First-principles data

LAK on r2SCAN geometries gives a Zn atom (bonded to 4 O at 1.90 to 2.08 Å) in amorphous InGaZnO4 (non-defective cell, melt-quench realization 7) (remark: such values missed their lab check; a learned potential made the glass) a quadrupole coupling C_Q of ⁶⁷Zn of 17.5 MHz.
LAK on r2SCAN geometries predicts that a Zn atom (bonded to 3 O; 2.52 Å from the defect) at interstitial H (charge -1; as a hydroxyl; nearest metals Zn at 2.4 Å, Zn at 2.5 Å, Ga at 2.8 Å, Ga at 2.9 Å and Zn at 2.9 Å) in amorphous 1:3:6 indium-gallium-zinc oxide (remark: such values missed their lab check; a learned potential made the glass; it may ionize in a larger cell; metals trap two of the electrons, and in HSE06 such forms are almost never as stable as charge +1) has a quadrupole coupling C_Q of ⁶⁷Zn of -21.6 MHz.
HSE06 on r2SCAN geometries predicts that a Zn atom (bonded to 4 O at 1.89 to 2.08 Å) in amorphous 1:1:4 indium-gallium-zinc oxide (non-defective cell, melt-quench realization 4) (remark: such values missed their lab check; a learned potential made the glass) has a quadrupole coupling C_Q of ⁶⁷Zn of -22.3 MHz.
HSE06 on r2SCAN geometries predicts that a Zn atom (bonded to 4 O at 1.95 to 2.01 Å) in amorphous ternary oxide containing indium and zinc in a mole ratio of 1 to 3 (non-defective cell, melt-quench realization 1) (remark: such values missed their lab check; a learned potential made the glass) has a quadrupole coupling C_Q of ⁶⁷Zn of 10.1 MHz.
LAK on r2SCAN geometries predicts that a Zn atom (bonded to 4 O; 2.97 Å from the defect) at an O vacancy (charge +2; the missing O was bonded to 4 Zn; nearest metals Zn at 1.7 Å, Zn at 2.1 Å, Zn at 2.9 Å, Zn at 2.9 Å and Zn at 3.0 Å) in amorphous In-Zn oxide (In:Zn = 1:5) (remark: such values missed their lab check; a learned potential made the glass) has a quadrupole coupling C_Q of ⁶⁷Zn of 17.0 MHz.